First-principles data

According to DFT-r2SCAN, orthorhombic Sr2NiCu (space group Amm2) has a ρ of 4.59 g/cm³, a cohesive energy per atom of 3.02 eV per atom and a DOS at the Fermi level of 0.525 per eV per atom.
According to r²SCAN+rVV10, the (10-3) surface of monoclinic Mg3In4Se9 (space group C2) has an ionisation energy of 5.9 eV.
According to DFT-r2SCAN, the (001) surface of tetragonal LaCo2Al2 (space group I4/mmm) has a specific surface energy of 0.4 J m⁻².
According to r²SCAN+U, triclinic TlCu3Ni3Ga(P2O7)4 (space group P1) (remark: the magnetic order is undecided) has a largest site-resolved magnetic moment of 1.74 μB, a saturation magnetisation μ_0M_s of 0.02 T and an energy of the lowest non-ferromagnetic order relative to the ferromagnetic state of -6 meV per magnetic atom.